DFT results

Q: What does r²SCAN+rVV10 give for a random alloy of MgTe0.104Se0.896 (space group P63mc)?
A: The mean nearest-neighbour Mg–Te distance is 2.75 angstrom and the mean nearest-neighbour Mg–Se distance is 2.57 angstrom.

Task: estimate the r²SCAN result for a random alloy of Cu2Cd0.75Mn0.25SnS4 (space group I-42m).
Answer: mean nearest-neighbour Cd–S distance 2.54 angstrom and mean nearest-neighbour Mn–S distance 2.43 angstrom